GGA-PBEsol predicts that a (100) film of Ti7Nb3 (about 13 Å thick (on the ordered crystal's own axes), with Mn for the outermost Ti) has a net spin moment of 0.0 μB per atom.
r²SCAN predicts that BaSrUCoO6 (F-43m) (remark: doubtful: the cell and its end members may not have kept one structure) has a formation energy referenced to the Fm-3m phases of Ba2UCoO6 and Sr2UCoO6 of 4.606 meV atom⁻¹.
MS-PBEl predicts that MgAuAg3(010) surface (Cmcm) (slab thickness = 10.4 Å) has a DOS within ~0.2 eV of EF of 0.286 states/eV per atom.
DFT-LDA gives the (001) surface of KNaRu2O6 (C2/c) (13.7 Å film) (remark: not the ground state) an ionization potential (IP) of 4.5 eV.